r²SCAN run on Ru3Ir2Co [P-3m1, no. 164], Pt at the Ir position, 12.5% Pt finished: density of states within about 0.4 eV of the Fermi level = 1.007 states/eV per atom, spin polarisation near the Fermi level = -6.65 %, net spin moment of the cell = 10.08 μB, largest spin moment on one atom = 2.003 μB
HSE run on Ba2RhPdGa [P4/nmm, no. 129] finished: density of states within about 0.4 eV of the Fermi level = 0.356 states/eV per atom
HSE06+D3(BJ) run on Hf2Ta2Te3SSe4 [Cm, no. 8] finished: density of states within about 0.4 eV of the Fermi level = 0.311 states/eV per atom
GGA-PBEsol run on SrScPt2In [I-4m2, no. 119], Hg at the In position, 1 in 5 finished: density of states within about 0.4 eV of the Fermi level = 0.640 states/eV per atom